Pb4S3Se (Pmmn); LDA; mean electron effective mass: 0.35 m_e
ordered BaAgI0.5Br2.5 (#8); PBEsol; mean electron effective mass: 0.30 m_e
Mg2AgGaS4 (#121); r2SCAN; mean electron effective mass: 0.24 m_e
CsGaTe2 (#84); r2SCAN; mean electron effective mass: 0.68 m_e
Mg3GeS4 (#121); WC; mean electron effective mass: 0.51 m_e
ordered Zn0.5Hg0.5SiO3 (#146); PBEsol; mean electron effective mass: 0.31 m_e
Mg4Se3O5 (#146); PBEsol; mean electron effective mass: 1.06 m_e
Ge3S5Se (R3); vdW-DF2; mean electron effective mass: 0.37 m_e
BaVPO6 (P312); PBEsol+U; mean electron effective mass: 1.51 m_e
PbGe2Si3N8 (R-3m); vdW-DF3-opt1; mean electron effective mass: 0.30 m_e
ZrSi2C3 (#44); r2SCAN; mean electron effective mass: 0.34 m_e
ordered BaCaSi0.5Ge0.5Se4 (#6); PBEsol; mean electron effective mass: 0.60 m_e
LaPdSb (F-43m); LDA; mean electron effective mass: 0.41 m_e
ordered K0.75Rb0.25SrBi (#107); PBEsol; mean electron effective mass: 0.15 m_e
Cu2ScAlSe4 (#121); TASK; mean electron effective mass: 1.15 m_e
Ba4Tl3InBi3As (#8); r2SCAN; mean electron effective mass: 0.48 m_e
ordered NaMg0.5Hg0.5F3 (#146); PBEsol; mean electron effective mass: 0.63 m_e
NaBHfO4 (#82); EV93; mean electron effective mass: 0.61 m_e
Ta2S5 (#15); HLE16; mean electron effective mass: 0.33 m_e
Pb3SSe2 (#15); HSE06 (remark: doubtful); mean electron effective mass: 0.15 m_e
MgHgSnPbP4 (#82); HSE06; mean electron effective mass: 0.07 m_e
ordered AgBr0.2I0.8 (#139); r2SCAN (remark: doubtful); mean electron effective mass: 0.32 m_e
KNaSbH (#156); HISS; mean electron effective mass: 0.28 m_e
ScSbCr2O6 (#146); HISS (remark: not the ground state; doubtful); mean electron effective mass: 1.39 m_e
ordered Sc0.2Al0.8N (#119); r2SCAN; mean electron effective mass: 0.50 m_e
KPbF3 (Pmmn); PBEsol (remark: doubtful); mean electron effective mass: 0.79 m_e
Cd4HgZnTe6 (P3m1); TASK; mean electron effective mass: 0.11 m_e
TlZnInI2Br4 (#5); r2SCAN+D3(BJ)-ATM; mean electron effective mass: 0.86 m_e
ordered In0.2Ga0.8P0.2As0.8 (#160); r2SCAN; mean electron effective mass: 0.05 m_e
HfZr2S5Se (#156); rev-vdW-DF2; mean electron effective mass: 0.58 m_e
ordered Ga2S2Te0.5Se0.5 (#44); PBEsol; mean electron effective mass: 0.41 m_e
CaPb3Ga4O10 (P1); WC; mean electron effective mass: 0.40 m_e